Q: What does RS-DDH give for BaCaGe4O10 (No. 1)?
A: The computed band-gap energy is 5.13 eV.

Q: What does B3LYP give for Ag2ZnHfTe4 (No. 82)?
A: The computed band-gap energy is 1.99 eV.

Task: estimate the RS-DDH result for PInO3 (No. 36).
Answer: computed band-gap energy 4.86 eV

Task: estimate the HSE06 result for ScNaSSe (No. 160) (lattice parameters set to ScAgSSe values).
Answer: computed band-gap energy 2.72 eV

Task: estimate the DD-PBE0 result for Ca2MgTe3 (No. 71).
Answer: computed band-gap energy 2.52 eV

Q: What does PBEsol give for BiSc2AlN4 (Pmmm)?
A: The computed band-gap energy is 0.00 eV.

Task: estimate the HSE06 result for Ga4NP2As (I-42m) (+5.4% shear strain between [110] and [001]).
Answer: computed band-gap energy 1.34 eV

Task: estimate the r²SCAN+rVV10 result for ZrPdP (P-62m).
Answer: computed band-gap energy 0.00 eV